Calculated properties

thermal ALD of W on W(110) using WOCl$_{4}$ and CH$_{3}$CH$_{2}$OH, doses: 10 Pa for 2 s then 100 Pa for 10 s, with 5 s purges | a mean-field microkinetic model on r2SCAN+rVV10//rev-vdW-DF2 (worse than guessing on published processes) (remark: this model missed its lab check; no growth of W, with solid W17O47 favoured; that may be false, as this functional puts deposition too far uphill) | net per-cycle W growth at 400 °C: 0.00 atoms/nm²